Ni3CoPt2 (Pm); PET-OMat-S (machine-learned potential); formation energy -0.06 eV per atom
Ba3YHf2O9 (P-3m1); GGA-PBEsol; formation energy -3.21 eV per atom
Zr4SO3H4Br4 (R3m); rMS-RPBEl (remark: doubtful: it includes the strain energy of another functional's geometry); formation energy -1.48 eV per atom
Zr5Ni2Pt (P-4m2); r²SCAN; formation energy -0.32 eV per atom